DFT results

With LAK, we obtain for a sheet of Al2TeSe (biaxial in-plane strain ε = +2%) an energy relative to the unstrained structure of 7.469 meV per atom and an average in-plane stress (tensile positive) of 1.700 N/m.
Calculations on MoWN2 (space group P-3m1) (uniaxial strain ε = -1.5% along [1-100]) with GGA-PBE yield a density of states N(E) averaged over approximately E_F ± 0.2 eV of 0.457 states/eV per atom, a mean Fermi speed of 7.155 10⁵ m/s, an energy relative to the unstrained structure of 3.585 meV per atom and an axial stress under uniaxial loading (tensile positive) of -7.664 GPa.
With r²SCAN, we obtain for CsRbAu2 (space group P4/mmm) (remark: doubtful) a m_e* of 0.28 m₀.
With r²SCAN, we obtain for VTiHf2O8 (space group Cm) (remark: doubtful) a hole effective mass (harmonic mean over directions) of 4.468 m₀.